| formula | symmetry | functional | energy above the convex hull [meV/atom] | cohesive energy [eV per atom] | ρ [g/cm^3] |
|---|---|---|---|---|---|
| C6O10N10F2 | P21/c | r²SCAN+rVV10 | 909 | 4.48 | 2.02 |